TaRhCu₄ [F4̄3m] | r2SCAN+SOC (remark: doubtful: it includes the strain energy of another functional's geometry) | formation energy: -0.1 eV/atom
Cr5Pb [Cmmm] | BEEF-vdW (remark: doubtful) | density of states within about 0.2 eV of the Fermi level: 0.807 states/eV per atom | spin polarisation near the Fermi level: -61.59 % | largest spin moment on one atom: 2.209 μB